[r²SCAN] tetragonal FeIr₃Ga₂ (#123) (remark: doubtful: it includes the strain energy of another functional's geometry): formation enthalpy = -0.37 eV/atom
[GGA-PBEsol] cubic YCdAl₄ (#216): formation enthalpy = -0.16 eV/atom